{"compound": "SnWO5", "space_group": "#1", "method": "r2SCAN+rVV10", "computed electronic band gap [eV]": 2.82}
{"compound": "Tm3ScS6", "space_group": "C2/m", "method": "GW (G₀W₀@r2SCAN)", "remark": "4f levels left out", "computed electronic band gap [eV]": 2.77}
{"compound": "HgNiO3", "space_group": "#148", "method": "r²SCAN", "computed electronic band gap [eV]": 0.81}
{"compound": "chalcopyrite-type LiPN2", "method": "HSE06", "computed electronic band gap [eV]": 5.13}
{"compound": "Cu5O4F", "space_group": "#1", "method": "HSE06", "computed electronic band gap [eV]": 1.82}
{"compound": "CsGaTe2", "space_group": "#186", "method": "r2SCANh", "computed electronic band gap [eV]": 1.77}
{"compound": "La4BiSbO10", "space_group": "#2", "system": "treated as non-magnetic", "method": "r2SCAN+rVV10", "computed electronic band gap [eV]": 3.42}
{"compound": "yttrium orthoferrite (YFeO3)", "space_group": "#161", "method": "r²SCAN", "computed electronic band gap [eV]": 2.04, "experiment": "YFeO3 (Pnma): band gap 2.6 eV (n-type)"}